DFT results

crystal	symmetry	case	method	remark	result
ZrMoGeSi3	Amm2, No. 38	-2.25% uniaxial strain along [100]	r²SCAN	-	density of states N(E) averaged over approximately E_F ± 0.2 eV 0.361 states/eV per atom
KTiS2	R-3m	+3% biaxial strain in the (11-20) plane	GGA-PBEsol	-	density of states N(E) averaged over approximately E_F ± 0.2 eV 0.500 states/eV per atom; average electron speed at the Fermi level 1.898 10⁵ m/s; spin polarization P close to the Fermi level 55.02 %; highest spin moment of any atom 0.646 μ_B
PbWS2Te2	P3m1	-	rev-vdW-DF2	-	density of states N(E) averaged over approximately E_F ± 0.2 eV 0.582 states/eV per atom
Cd2SeTe	P-6m2	at 3 GPa	GGA-PBEsol	-	density of states N(E) averaged over approximately E_F ± 0.2 eV 0.131 states/eV per atom
LiPtGa2	Fm-3m, No. 225	-	GGA-PBE	-	density of states N(E) averaged over approximately E_F ± 0.2 eV 0.224 states/eV per atom; average electron speed at the Fermi level 10.78 10⁵ m/s
copper aluminium ditelluride (CuAlTe2)	R-3m, No. 166	-	optB88-vdW	-	density of states N(E) averaged over approximately E_F ± 0.2 eV 0.469 states/eV per atom; average electron speed at the Fermi level 5.365 10⁵ m/s
tantalum(IV) selenide (TaSe2)	-	sheet, on the lattice of TaS2	WC	-	density of states N(E) averaged over approximately E_F ± 0.2 eV 0.892 states/eV per atom
HfZrTiN3	P3m1, No. 156	+2.4% uniaxial strain along [11-20]	GGA-PBE	-	density of states N(E) averaged over approximately E_F ± 0.2 eV 0.348 states/eV per atom
Fe7Ni	C2/m, No. 12	+2% biaxial strain in the (001) plane	DFT-LDA	-	density of states N(E) averaged over approximately E_F ± 0.2 eV 1.177 states/eV per atom; spin polarization P close to the Fermi level 9.09 %; highest spin moment of any atom 2.058 μ_B; strain-induced change in total energy 11.33 meV per atom; avg. in-plane stress (+ = tension) 8.593 GPa
Ba2HfTe4	I4/mmm, No. 139	-	GGA-PBE	doubtful	density of states N(E) averaged over approximately E_F ± 0.2 eV 0.069 states/eV per atom
AlCu	P4/mmm	+0.75% biaxial strain in the (001) plane	r²SCAN	-	density of states N(E) averaged over approximately E_F ± 0.2 eV 0.287 states/eV per atom; average electron speed at the Fermi level 9.141 10⁵ m/s; strain-induced change in total energy 0.994 meV per atom; avg. in-plane stress (+ = tension) 1.106 GPa
nickel disilicide (NiSi2)	Fm-3m, No. 225	+3% biaxial strain in the (001) plane	WC	-	density of states N(E) averaged over approximately E_F ± 0.2 eV 0.305 states/eV per atom; average electron speed at the Fermi level 6.757 10⁵ m/s
BaTi3O6	P4/mmm, No. 123	-	PW91	-	density of states N(E) averaged over approximately E_F ± 0.2 eV 0.340 states/eV per atom; spin polarization P close to the Fermi level 56.27 %; highest spin moment of any atom 1.544 μ_B
rutile niobium(IV) oxide	P4_2/mnm, No. 136	-	LDA (VWN)	-	density of states N(E) averaged over approximately E_F ± 0.2 eV 0.496 states/eV per atom
KNa3In2Al2	P-4m2	+1% uniaxial strain along [110]	GGA-PBE	-	density of states N(E) averaged over approximately E_F ± 0.2 eV 0.194 states/eV per atom
germanium (Ge)	-	-	DFT-LDA	-	density of states N(E) averaged over approximately E_F ± 0.2 eV 0.016 states/eV per atom